DFT results

Ga4Bi3Sb (No. 215)
functional: DFT-PBEsol
density of states within about 0.4 eV of the Fermi level: 0.098 states/eV per atom
energy of mixing from GaSb and GaBi in the F-43m structure: 4.884 meV/atom

Rh2PdSn (No. 139), neutral missing Rh atom (V_Rh), periodic cell with 32 atoms
functional: OFR2
density of states within about 0.4 eV of the Fermi level: 1.056 states/eV per atom

MgRhCuSn (No. 216), In dopant on a Sn site (In_Sn), x_In = 25%
functional: optB86b-vdW
remark: doubtful
density of states within about 0.4 eV of the Fermi level: 0.400 states/eV per atom

V3W (No. 123), Mo dopant on a W site (Mo_W), substitution level 1/8
functional: r²SCAN+SOC
density of states within about 0.4 eV of the Fermi level: 1.302 states/eV per atom

SrLa2InN (P2/m), Ge substituting for In, 1 in 6
functional: HISS
density of states within about 0.4 eV of the Fermi level: 0.254 states/eV per atom

SrRu2IrGa4 (R-3m), neutral Ru-on-Sr antisite, 32-atom cell
functional: HLE17
density of states within about 0.4 eV of the Fermi level: 0.605 states/eV per atom

Y2VIr3 (No. 166), Ta dopant on a vanadium site (Ta_V), substitution level 1/4
functional: r²SCAN+SOC
density of states within about 0.4 eV of the Fermi level: 0.560 states/eV per atom

YMn7O12 (Im-3)
functional: DFT-HSE06
remark: not the ground state
density of states within about 0.4 eV of the Fermi level: 0.110 states/eV per atom
spin polarisation near the Fermi level: 100 %
largest spin moment on one atom: 3.646 μB

A15 V3Pd (No. 223)
functional: r²SCAN+D3(BJ)
density of states within about 0.4 eV of the Fermi level: 1.244 states/eV per atom

Ag6Zn6Sn (No. 12), neutral Sn-on-Zn antisite (Sn_Zn) (site 2 of 2), periodic cell with 26 atoms
functional: DFT-HSE06
density of states within about 0.4 eV of the Fermi level: 0.207 states/eV per atom

TaMo2 (No. 139), Fe dopant on a Mo site (Fe_Mo), substitution level 1/18
functional: DFT-PBEsol
density of states within about 0.4 eV of the Fermi level: 0.550 states/eV per atom
spin polarisation near the Fermi level: 9.80 %
net spin moment of the cell: 0.713 μB
largest spin moment on one atom: 0.991 μB

CrPd3 (No. 69), neutral O interstitial (O_i), periodic cell with 32 atoms
functional: DFT-HSE06
density of states within about 0.4 eV of the Fermi level: 0.593 states/eV per atom
spin polarisation near the Fermi level: -14.65 %
net spin moment of the cell: 1.646 μB
largest spin moment on one atom: 3.627 μB

PdAg2 (No. 62), neutral missing Ag atom (V_Ag) (site 2 of 2), periodic cell with 36 atoms
functional: DFT-HSE06
density of states within about 0.4 eV of the Fermi level: 0.259 states/eV per atom

Mg3Pd2Ag3 (P-62m), neutral Ag vacancy, 24-atom cell
functional: r²SCAN+rVV10
density of states within about 0.4 eV of the Fermi level: 0.305 states/eV per atom

Fe12B5Si (No. 71), neutral Si-on-Fe antisite (Si_Fe) (14-fold site), periodic cell with 36 atoms
functional: OFR2
remark: doubtful: the cells may differ in a second way, such as a distortion that only some of them made, so their differences needn't come from the stated change
density of states within about 0.4 eV of the Fermi level: 0.731 states/eV per atom
spin polarisation near the Fermi level: -29.78 %
net spin moment of the cell: 44.36 μB
largest spin moment on one atom: 2.426 μB

Ti3Nb3Pt2 (R32)
functional: DFT-PBEsol
density of states within about 0.4 eV of the Fermi level: 0.756 states/eV per atom

MnGa2 (No. 123), Mo dopant on a Mn site (Mo_Mn), x_Mo = 25%
functional: TASK
density of states within about 0.4 eV of the Fermi level: 0.335 states/eV per atom
spin polarisation near the Fermi level: -34.56 %
net spin moment of the cell: 9.013 μB
largest spin moment on one atom: 3.615 μB

La6BiAs3Te2 (P-1)
functional: DFT (LDA)
density of states within about 0.4 eV of the Fermi level: 0.363 states/eV per atom

Nb4Se3S5 (No. 8)
functional: HSE06+D3(BJ)
density of states within about 0.4 eV of the Fermi level: 0.407 states/eV per atom
energy of mixing from NbSe2 and NbS2 in the P-3m1 structure: 1.078 meV/atom

Ti4Ga2CN (No. 164), Pb dopant on a Ti site (Pb_Ti) (next to 3 C), substitution level 1/16
functional: r²SCAN+SOC
density of states within about 0.4 eV of the Fermi level: 0.405 states/eV per atom

MgScZn3 (No. 11)
functional: DFT-HSE06
density of states within about 0.4 eV of the Fermi level: 0.380 states/eV per atom

NiCu3 (No. 166), Pt dopant on a Cu site (Pt_Cu) (site 3 of 4), x_Pt = 16.7%
functional: DFT-PBEsol
density of states within about 0.4 eV of the Fermi level: 0.769 states/eV per atom

TaW3S7Te (No. 1)
functional: rVV10
remark: doubtful: it relaxed to a cell whose proportions differ from the given one's by over 8%
density of states within about 0.4 eV of the Fermi level: 0.309 states/eV per atom

La2Rh3Al (No. 166), neutral Rh-on-La antisite (Rh_La), periodic cell with 24 atoms
functional: DFT-HSE06
density of states within about 0.4 eV of the Fermi level: 0.353 states/eV per atom

Ag9ZnIn2 (No. 123)
functional: DFT-PBEsol
density of states within about 0.4 eV of the Fermi level: 0.286 states/eV per atom

YLuNi8Cd2 (No. 115)
functional: DFT-r2SCAN
density of states within about 0.4 eV of the Fermi level: 0.791 states/eV per atom
energy of mixing from YNi4Cd and LuNi4Cd in the F-43m structure: 0.282 meV/atom

rhombohedral Y2Co17, neutral missing Co atom (V_Co) (10-fold site), periodic cell with 38 atoms
functional: DFT-r2SCAN
density of states within about 0.4 eV of the Fermi level: 0.902 states/eV per atom
spin polarisation near the Fermi level: -67.20 %
net spin moment of the cell: 55.82 μB
largest spin moment on one atom: 1.973 μB

nickel monoboride (No. 15)
functional: MS-B86bl
density of states within about 0.4 eV of the Fermi level: 0.460 states/eV per atom

Ru2NiCuAl2 (No. 99), neutral missing Al atom (V_Al) (14-fold site), periodic cell with 24 atoms
functional: DFT-r2SCAN
density of states within about 0.4 eV of the Fermi level: 0.959 states/eV per atom

Ba4PtPd2 (No. 122)
functional: HSEsol
density of states within about 0.4 eV of the Fermi level: 0.464 states/eV per atom

Pd7CuAs2 (No. 139), Si dopant on an As site (Si_As), substitution level 1/6
functional: DFT-r2SCAN
density of states within about 0.4 eV of the Fermi level: 0.442 states/eV per atom

Ta6GaSb (No. 200), neutral missing Ta atom (V_Ta), periodic cell with 32 atoms
functional: r²SCAN+SOC
density of states within about 0.4 eV of the Fermi level: 0.836 states/eV per atom